* smirnite (Bi₂O₂(TeO₃)), gap: HSE06, wavelength: 589, thickness: 500: DFT (r2SCAN) calculated Kane energy of the transition across the least direct gap 0.25 eV